Simulation summary

Hf2OsZn [Fm-3m] was studied in r2SCAN, for its lowest face, where its surface energy γ equals 1.82 J m-2 and its electron work function equals 4.30 eV.
Within r2SCAN, for its lowest face, tetragonal Re$_6$ZnAl$_2$ [I4/mmm] is found to have a surface energy γ of 2.19 J m-2 and an electron work function of 4.03 eV.
Within r2SCAN, for its lowest face, tetragonal NaTa$_2$Mo$_2$C$_4$F [P4/nmm] is found to have a surface energy γ of 0.32 J m-2 and an electron work function of 3.02 eV.
Within r2SCAN, for its lowest face, cubic ordered Hf$_{0.25}$Ti$_{0.75}$FeSb [P-43m] is found to have a surface energy γ of 1.52 J m-2 and an electron work function of 4.08 eV.